crystal  space group  theory  volume [Å³ per atom]
Cd2HgSe3  No. 36  GGA-PBEsol  28.4
YTeCl  P4/nmm  r²SCAN  25.5